Computed values

compound  space group  case  functional  remark  result
GaAs  F$\bar{4}$3m  As_Ga at the As-core Lomer edge dislocation, Burgers vector 1/2⟨110⟩, line along ⟨110⟩, glide plane (001), core structure: 5/7 ring, one defect per 16.0 Å of line  r2SCAN  the crystal between the cell's cores is strongly sheared  nearest-neighbor distance of As in bulk, q = +1 2.55 Å; Löwdin partial charge of As in the bulk for the +1 charge state 0.22 e; Hirshfeld-projected atomic moment of arsenic in the bulk for defect charge +1 0.07 Bohr magnetons
GaP  F-43m  As on Ga's site at the P core of the 90° Shockley partial, Burgers vector 1/6⟨112⟩, line along ⟨110⟩, glide plane (111), core structure: glide set, with the double-period reconstruction, one defect per 15.4 Å of line  r2SCAN  -  nearest-neighbor distance of As in bulk, q = +1 2.44 Å; Löwdin partial charge of As in the bulk for the +1 charge state 0.32 e; Hirshfeld-projected atomic moment of arsenic in the bulk for defect charge +1 0.10 Bohr magnetons
Si  Fd-3m  As on Si's site at the perfect 60° dislocation, Burgers vector 1/2⟨110⟩, line along ⟨110⟩, glide plane (111), core structure: glide set, with a 5/7 ring and its core atoms paired along the line, one defect per 15.4 Å of line  r2SCAN  -  d$_{NN}$(As) at the dislocation core, q = +1 2.36 Å; net atomic charge of As at the dislocation core from Löwdin population analysis, charge state +1 -0.01 e; distance of the lowest-energy site from the dislocation core centre, charge state +1 2.8 Å; excess Voronoi volume, in the undecorated dislocation core, of the lowest-energy site for defect charge +1 -0.3 %
SiC  P6$_3$mc  As dopant on the Si sublattice at the C core of the 90° Shockley partial on the basal plane, 4H polytype, Burgers vector 1/3⟨1-100⟩, line along ⟨11-20⟩, glide plane (0001), core structure: glide set, with the single-period reconstruction, one defect per 12.3 Å of line  r2SCAN  -  nearest-neighbor distance of As in bulk, q = +1 1.92 Å; Löwdin partial charge of As in the bulk for the +1 charge state 1.20 e
AlN  P6$_3$mc  N-site As at a c-type TSD, b = [0001], line direction [0001], lowest-energy core found, one defect every 10.0 Å along the line  r2SCAN  -  nearest-neighbor distance of As in bulk, q = 0 2.23 Å; Löwdin partial charge of As in the bulk for the 0 charge state -0.50 e; relaxation volume Ω$_{rel}$ in the bulk for charge state 0 17.6 Å3